Calculated properties

With r²SCAN, we obtain for RhRb6F12 [P-1, #2] an electron DOS effective mass of 18 m_e, a CB effective density of states at 300 K of 2e+21 per cm³, a spacing of the two lowest conduction bands in the spin channel of the CBM of 0.00 eV, a ΔE from CBM to opposite-spin CBM of 0.04 eV, a density-of-states mass md* for holes of 22 m_e and a hole effective density of states (Nv) at 300 K of 2.6e+21 per cm³. Calculations on Cs8Br4Cl3 [C2/m, #12] with r²SCAN+rVV10 yield an electron DOS effective mass of 1.1 m_e, a CB effective density of states at 300 K of 2.8e+19 per cm³, a spacing of the two lowest conduction bands in the spin channel of the CBM of 0.47 eV, a hole mass of 2.5 m_e, a density-of-states mass md* for holes of 3.4 m_e and a hole effective density of states (Nv) at 300 K of 1.5e+20 per cm³. Calculations on CsPoF6 [R-3m, #166] with r²SCAN yield an electron DOS effective mass of 4.6 m_e, a CB effective density of states at 300 K of 2.5e+20 per cm³, a spacing of the two lowest conduction bands in the spin channel of the CBM of 0.03 eV, a hole mass of 45 m_e, a density-of-states mass md* for holes of 26 m_e and a hole effective density of states (Nv) at 300 K of 3.3e+21 per cm³. Calculations on Rb3FeSe4 [C2] with r²SCAN+rVV10 yield an electron DOS effective mass of 2.9 m_e, a CB effective density of states at 300 K of 1.3e+20 per cm³, a spacing of the two lowest conduction bands in the spin channel of the CBM of 0.04 eV, a hole mass of 3.1 m_e, a density-of-states mass md* for holes of 3.9 m_e and a hole effective density of states (Nv) at 300 K of 1.9e+20 per cm³.